Compound	Case	Theory	Remark	Minimum segregation energy over all sites, relative to a substitutional site in bulk Mo (negative if bound) [eV]
Pt at the Σ3 (112)[1-10] symmetric tilt grain boundary in bcc Mo	one solute atom per 0.73 nm²	DFT-PBEsol	the same calculation in r2SCAN missed its lab check	-0.60